## La3Te4 in I-43d
a learned potential, quasi-harmonic to first order, on a structure that the potential relaxed and DFT didn't results
thermal expansion coefficient along the c axis at 300 K from a machine-learned potential: 14.9 ×10⁻⁶ K⁻¹

## Sc2TiO5 in Cmc21
a learned potential, quasi-harmonic to first order, on a structure that the potential relaxed and DFT didn't results
thermal expansion coefficient along the c axis at 300 K from a machine-learned potential: 6.1 ×10⁻⁶ K⁻¹

## LiEr4Ge4 in Pnma
a learned potential, quasi-harmonic to first order, on a structure that the potential relaxed and DFT didn't results
thermal expansion coefficient along the c axis at 300 K from a machine-learned potential: 9.3 ×10⁻⁶ K⁻¹

## Tb2Rh4Ga3 in Cmce
a learned potential, quasi-harmonic to first order, on a structure that the potential relaxed and DFT didn't results
thermal expansion coefficient along the c axis at 300 K from a machine-learned potential: 3.8 ×10⁻⁶ K⁻¹

## Y2GeS in I41/amd
a learned potential, quasi-harmonic to first order, on a structure that the potential relaxed and DFT didn't results
thermal expansion coefficient along the c axis at 300 K from a machine-learned potential: 10.4 ×10⁻⁶ K⁻¹

## Sc3Rh2Ga9 in Immm
a learned potential, quasi-harmonic to first order, on a structure that the potential relaxed and DFT didn't results
thermal expansion coefficient along the c axis at 300 K from a machine-learned potential: 13.5 ×10⁻⁶ K⁻¹

## YS in Fm-3m
a learned potential, quasi-harmonic to first order, on a structure that the potential relaxed and DFT didn't results
thermal expansion coefficient along the c axis at 300 K from a machine-learned potential: 10.7 ×10⁻⁶ K⁻¹

## YAP (YAlO3)
a learned potential, quasi-harmonic to first order, on a structure that the potential relaxed and DFT didn't results
thermal expansion coefficient along the c axis at 300 K from a machine-learned potential: 8.9 ×10⁻⁶ K⁻¹
lab value: linear thermal expansion coefficient 9 10⁻⁶/K (perovskite, single crystal)

## rock-salt NiO
a learned potential, quasi-harmonic to first order, on a structure that the potential relaxed and DFT didn't results
thermal expansion coefficient along the c axis at 300 K from a machine-learned potential: 9.4 ×10⁻⁶ K⁻¹
lab value: linear thermal expansion coefficient 14 10⁻⁶/K